r²SCAN+U gives TiCrCs2Cl6 (P2/c) a computed least direct gap of 1.14 eV.

DFT-HSE06 predicts that SnIrPa (F-43m) has a computed least direct gap of 1.08 eV.